Simulation summary

1. BaCoS2 (space group Pmmn): r2SCAN density 4.73 g/cm³, energy above competing phases 60 meV/atom, cohesive energy 4.58 eV/atom
2. ScNi4B (space group P-6m2): r2SCAN magnetic moment 0.00 μB/atom
3. CsCl-type CoSi (space group Pm-3m): r2SCAN formation energy -0.33 eV/atom [experiment: CoSi (FeSi type, P213): formation enthalpy = -24 kcal/mol]
4. AlCo$_{3}$ (space group #225), transition: Curie: PBE linear response, Monte Carlo Curie temperature by linear response 959 K
5. RuMnLaO$_{6}$ (space group #149): r2SCAN largest atomic moment 2.45 μB, magnetisation 0.00 T, lead of parallel spins over the best other order -75.9 meV per magnetic atom
6. half-Heusler PdMnTe: r2SCAN volume 21.0 Å³/atom
7. ZnSrO$_{2}$ (space group #129): r2SCAN magnetic moment 0.00 μB/atom
8. Co$_{4}$MnSiB$_{2}$ (space group #140): r2SCAN strain at the best match to Si(001) that keeps its symmetry 2.1 %, smallest cell that fits Si(001) within 2% 222 Å², strain at the best simple match to Si(001) that keeps its symmetry 2.1 %, strain at the best simple match to Si(001) 2.1 %
9. Lu$_{2}$CBr (space group #194): r2SCAN formation energy -1.11 eV/atom
10. BaLaMgO$_{5}$B (space group #100): r2SCAN formation energy -3.18 eV/atom
11. NdMnSiH (space group P4/nmm): r2SCAN formation energy -0.69 eV/atom
12. BaYMgO2(BO3) (space group P4bm), start: r²SCAN: G0W0 from r2SCAN least direct gap by G0W0 from r2SCAN 6.29 eV, excess of the least direct gap over the band gap by G0W0 from r2SCAN 0.00 eV